{"formula": "VNb6Tl2Cl18", "sg": "R-3", "xc": "r2SCAN+U", "phonon free energy F_ph(50 K) [meV atom⁻¹]": 34, "phonon free energy F_ph(100 K) [meV atom⁻¹]": 30, "phonon free energy F_ph(200 K) [meV atom⁻¹]": 11, "phonon free energy F_ph(298 K) [meV atom⁻¹]": -18, "phonon free energy F_ph(600 K) [meV atom⁻¹]": -149, "phonon free energy F_ph(1000 K) [meV atom⁻¹]": -383}
{"formula": "MnZnTeO6", "sg": "P-31c", "xc": "r2SCAN+U", "Mn–O nearest-neighbor distance [Å]": 1.90, "Te–O nearest-neighbor distance [Å]": 1.93, "Zn–O nearest-neighbor distance [Å]": 2.15}
{"formula": "KVOF4", "sg": "P21/c", "xc": "DFT (r2SCAN)", "rms atomic displacement of potassium per Cartesian direction at 298 K [Å]": 0.169, "rms atomic displacement of vanadium per Cartesian direction at 298 K [Å]": 0.132, "rms atomic displacement of oxygen per Cartesian direction at 298 K [Å]": 0.178, "rms atomic displacement of fluorine per Cartesian direction at 298 K [Å]": 0.166}
{"formula": "C10H8CdN2O2S2", "sg": "P21/c", "xc": "r2SCAN+rVV10", "N-projected mean phonon frequency [1/cm]": 828, "H-projected mean phonon frequency [1/cm]": 1663, "Cd-projected mean phonon frequency [1/cm]": 103, "C-projected mean phonon frequency [1/cm]": 844, "O-projected mean phonon frequency [1/cm]": 452, "S-projected mean phonon frequency [1/cm]": 269}